compound; symmetry; system; functional; remark; isotropic ¹⁹⁷Au hyperfine coupling a [MHz]; axial ¹⁹⁷Au hyperfine coupling b (A∥ = a + 2b) [MHz]
diamond cubic Si; Fd-3m; Au on Si's site next to S on Si's site, charge +1, spin 1, about C3v symmetry, nucleus: Au with 3 Si at 2.40 Å and 1 S at 2.71 Å, part of the defect and with the most spin; r²SCAN on HSE06 geometries; "transition-metal guests' couplings missed their lab check; the ground state is unsure; the orbital term is left out, and may be large"; -57.4; -10.5
zinc-blende InP; F-43m; Au on In's site, charge +1, spin 3/2, about Td symmetry, nucleus: Au with 4 P at 2.45 to 2.46 Å, part of the defect and with the most spin; DD-PBE0 on HSE06 geometries; "transition-metal guests' couplings missed their lab check; the ground state is unsure; the orbital term is left out, and may be large"; -43.5; 0.00